Computed values

compound; space group; system; functional; remark; result
EuPtSn2Si; I4mm; -; r2SCAN meta-GGA; without LO-TO splitting; highest phonon wavenumber at q = 0 (without LO–TO splitting) 372 cm⁻¹
orthorhombic Ni1 Ru1 W2; Pmm2; +2% uniaxial deformation along [001], cell otherwise fixed; AM05; doubtful: the average over energy may be far from the value at the Fermi level itself, and can even change the other way; D(E) averaged from about 0.2 eV below to about 0.2 eV above EF 0.934 states/eV per atom
triclinic ordered AgAlSTe₀.₅Se₀.₅; P1; -; r2SCAN meta-GGA; -; electron effective mass 0.20 m0
tetragonal Ag1 Ga1 Se4 Zn2; I4̄2m; -1.2% uniaxial strain parallel to [110]; DFT (PBEsol); without LO-TO splitting; highest phonon wavenumber at q = 0 (without LO–TO splitting) 249 cm⁻¹
trigonal In1 Na1 Se2; P3̄m1; -; HISS; -; calculated smallest direct gap 2.468 eV
monoclinic ordered SrCaMg₀.₅Cd₀.₅AsSb; Cm; -; DD-r2SCANH; -; calculated bandgap energy 1.73 eV
cubic Sr1 Y1 Zn2; Fm3̄m; -; WC; -; calculated bandgap energy 0.00 eV
tetragonal Cu3 Mg2 Nb1; P4/mmm; -; BEEF-vdW; -; D(E) averaged from about 0.2 eV below to about 0.2 eV above EF 0.471 states/eV per atom
monoclinic Mo1 Na2 O2 Te2; C2/c; -; DFT (PBEsol); -; "crystallographic density Dx 3.809 g/cm^3; mean NN distance 2.134 Å; a-axis length 12.19 Å; b-axis length 6.103 Å; c lattice constant 10.53 Å; β (conventional cell) 107.2 deg"
Cr2InGaO6; Pm; -; WC; -; calculated bandgap energy 0.00 eV
tetragonal Al2 Se4 Zn1; I4̄2m; -; r2SCAN meta-GGA; -; enthalpy of formation -0.98 eV atom⁻¹
tetragonal Mo5 W1; P4/mmm; -; DFT-LDA; -; average volume per atom 15.2 Å³/atom
monoclinic As2 C1 In3 Zr6; Cm; -; HSE06 hybrid DFT; -; calculated bandgap energy 0.00 eV
kotulskite (PdTe); P6₃/mmc; -0.75% uniaxial strain parallel to [0001]; r2SCAN meta-GGA; doubtful; average vF 5.830 10⁵ m/s
Sn3Si3N8; R-3m; -; MACE-MPA-0 (machine-learned potential); -; enthalpy of formation -0.40 eV atom⁻¹
LiIrO2; R-3m; -; DFT (PBEsol); without LO-TO splitting; highest phonon wavenumber at q = 0 (without LO–TO splitting) 514 cm⁻¹